Simulation summary

Crystal; Symmetry; Case; Theory; Remark; Result
HfNbCoSi₂; C2/m, #12; -3% (010) biaxial strain; DFT (r2SCAN); -; "average DOS within approximately ±0.2 eV of the Fermi level 0.518 states/eV per atom; total energy per atom referenced to zero strain 28.52 meV per atom; mean in-plane stress σ_∥ (positive = tensile) -10.75 GPa"
PtCu₆Ga; P6̄m2, #187; -; r2SCAN-L; doubtful; average DOS within approximately ±0.2 eV of the Fermi level 0.332 states/eV per atom
Co3Si; Cmcm; -; SOGGA11; -; "average DOS within approximately ±0.2 eV of the Fermi level 0.809 states/eV per atom; spin polarisation in the vicinity of the Fermi level -36.37 %; maximum site-projected spin moment 1.575 μB"
BaSbAs; P21/m; -1% uniaxial strain along [001]; OFR2; doubtful; average DOS within approximately ±0.2 eV of the Fermi level 0.317 states/eV per atom